{"compound": "orthorhombic Al2B2N3As", "space_group": "Amm2, No. 38", "method": "PET-OMAD-S (machine-learned potential)", "atomic volume [Å^3/atom]": 11}
{"compound": "orthorhombic Pb4C3Ge", "space_group": "Amm2, No. 38", "system": "-2% uniaxial strain along [001]", "method": "DFT-PBEsol", "unit-cell edge length a [angstrom]": 3.862, "cell length b [angstrom]": 8.013, "unit-cell edge length c [angstrom]": 11.07, "volumetric mass density [g/cm³]": 9.084, "nearest-neighbor distance averaged over all atoms [angstrom]": 2.350, "smallest first-neighbour distance of germanium [angstrom]": 2.591}